| Compound | Symmetry | System | Method | Remark | Result |
|---|---|---|---|---|---|
| silver beryllium phosphide AgBeP | P4/nmm | - | PET-OMat-S (machine-learned potential) | - | volume 14.6 Å³/atom |
| K₂PtF₆ (potassium hexafluoroplatinate) | P3̄ | neutral interstitial H, 27-site supercell | PBEsol | - | net spin moment of the cell 1 μB; largest spin moment on one atom 0.646 μB |
| Ge3Si5 | P3m1 | Al substituting for Ge (site 3 of 3), 1 in 12 | MS2 | doubtful: it includes the strain energy of another functional's geometry | substitution energy 0.59 eV |
| CNNbW | P3m1 | - | PBEsol | - | density of states within about 0.4 eV of the Fermi level 0.273 states/eV per atom |
| Cr₃Si (trichromium silicide) | Pm3̄n | Ga incorporated on the Si sublattice, site fraction 1/8 | LAK | - | density of states within about 0.4 eV of the Fermi level 0.633 states/eV per atom |
| AlGa₂PSb₂ | P3m1 | neutral Al on the Sb site (next to 1 Al and 3 Ga), 24-atom simulation cell, with respect to the elemental phases | TPSS | doubtful: it includes the strain energy of another functional's geometry | defect formation energy 1.60 eV |
| MnFe2Co | P4mm | - | PET-OMat-S (machine-learned potential) | - | shear modulus (Hill average) 90.31 GPa; Young's modulus (Hill average) 220.5 GPa; elastic constant C11 214.8 GPa; elastic constant C12 90.39 GPa; elastic constant C13 89.33 GPa; elastic constant C33 216.2 GPa |
| intermetallic Pt₃PdBi₈ | R3̄ | (0001) surface, 7.8 Å slab | PBE | - | density of states within about 0.2 eV of the Fermi level 0.605 states/eV per atom |